First-principles data

HSE06 gives Mg2Zn3S2Te3 (space group R3m) a computed bandgap energy of 1.6 eV.
r2SCAN+D4 predicts that Ag₈SF₆ (space group #148) has a computed bandgap energy of 0.3 eV.